compound, system, method, remark, result
amorphous Ga2O3, "O atom (bonded to 3 Ga; 3.15 Å from the defect) at an O vacancy holding two H (charge 0; as two H on metals; the missing O was bonded to 3 Ga; nearest metals Ga at 1.9 Å, Ga at 2.2 Å, Ga at 2.6 Å, Ga at 2.7 Å and Ga at 2.9 Å)", DFT-r2SCAN, not checked against measurements; a learned potential made the glass; with the core hole its sign may differ, initial-state O 1s core-level shift (CLS) from the mean O binding energy in the defect-free film 0.00 eV; defect-induced initial-state shift in the O 1s binding energy of the same atom -0.30 eV
amorphous InGaZnO_x (In/Ga/Zn molar ratio 5/1/6), "O atom (bonded to 4 Zn; 3.08 Å from the defect) at interstitial H (charge -1; as a hydroxyl; nearest metals Zn at 2.3 Å, Zn at 2.4 Å, Zn at 2.5 Å, In at 2.9 Å and Zn at 2.9 Å)", DFT-r2SCAN, "such values missed their lab check; a learned potential made the glass; it may ionize in a larger cell; metals trap two of the electrons, and in HSE06 such forms are almost never as stable as charge +1; includes a lasting rearrangement of the glass; the sign means little, as η is near 1", ¹⁷O C_Q 1.58 MHz; η (EFG) 0.97
alpha-quartz SiO₂, "pair made of a sulfur dopant on an oxygen site and a zirconium dopant on a silicon site (SO–ZrSi), charge -1, spin 1/2, about C1 symmetry, nucleus: O with 1 Si at 1.58 Å and 1 Zr at 1.99 Å, 1.99 Å from the atom with the most spin", r²SCAN on HSE06 geometries, in a test radical the isotropic part was over 25% off the all-electron value, isotropic hyperfine parameter a for ¹⁷O -0.51 MHz; anisotropic ¹⁷O hyperfine coupling constant b (A∥ = a + 2b) -3.59 MHz
gaseous Mg(OH)(acac)⁻, "doublet, anion of: (acetylacetonato)(hydroxo)magnesium", ωB97X-D3(BJ), -, zero-point vibrational energy 3.337 eV